First-principles data

β-Si₃N₄, C_{Si}-Va_{N} complex, charge +3, Cs symmetry, local vibrational mode: the 2nd highest of 2 | RPBE at r2SCAN's lattice | harmonic wavenumber 1232 cm-1
Si(001)-(2×1) surface terminated with hydrogen except at the reaction site, band of the scissor of SiH2 bonded to two Si (one mode per cell) at the reacting site before the step Cl* + H* → HCl(g) (with one atom from each of two neighbouring top atoms that aren't dimerised (SiH-Cl and SiH-H); each site atom also has an outer H), cell area 2.4 nm² | GGA-PBEsol | harmonic wavenumber 849 cm-1
Q³ α-cristobalite SiO₂(101) surface (4.9 SiOH nm⁻²), band of the O-H stretch of hydrogen-bonded OH bonded to Si (the higher in wavenumber of 2 such; one mode per cell) at the reacting site after the step O-H* + Hf(MeCp)2Me(OMe) → O-Hf(MeCp)2(OMe)* + CH4, cell area 1.6 nm² | GGA-PBEsol (remark: such values missed their lab check in r2SCAN+rVV10; the product may have lower forms) | harmonic wavenumber 3230 cm-1
monoclinic HfO₂ in P2₁/c, Si_{Hf}-Si_{Hf} complex, charge 0, C1 symmetry, local vibrational mode: the 2nd highest of 2, mainly a stretch of O-Si | r²SCAN (remark: its lab check passed, but had no case like this; may lie within the host's longitudinal optical band) | harmonic wavenumber 867 cm-1 | harmonic wavenumber (³⁰Si in place of ²⁸Si at both of the defect's Si) 859 cm-1 | harmonic wavenumber (¹⁸O in place of ¹⁶O at an O 1.66 Å from the defect's Si) 846 cm-1
Ge(100)-(2×1), with one OH and one H on each dimer, and every OH on the same side of the row, band of the Ge-O stretch of OH bonded to Ge (4 modes per cell), 1.3 nm² cell | r2SCAN+rVV10 | harmonic wavenumber (intensity-weighted mean) 657 cm-1 | harmonic wavenumber with D in place of H 644 cm-1
monoclinic InGaZnO₄ in P2/m, Al_{Ga}-Hᵢ complex, Ga and Zn ordered in rows, charge +1, C1 but nearly Cs symmetry, local vibrational mode: the highest of 4, mainly a stretch of O-H | RPBE at r2SCAN's lattice | harmonic wavenumber 3553 cm-1
alpha-Al₂O₃, C_{O}-Ga_{Al} complex, charge +2, C1 symmetry, local vibrational mode: the only one | r²SCAN (remark: its lab check passed, but had no case like this) | harmonic wavenumber 936 cm-1 | harmonic wavenumber (¹³C in place of ¹²C at the defect's C) 911 cm-1 | harmonic wavenumber (¹⁸O in place of ¹⁶O at an O 1.52 Å from the defect's C) 931 cm-1
wurtzite AlN in P63mc, vacancy of N next to interstitial H, charge +2, C3v symmetry, local vibrational mode: the only one, 2-fold degenerate | RPBE at r2SCAN's lattice (remark: the H fills the vacancy) | harmonic wavenumber 933 cm-1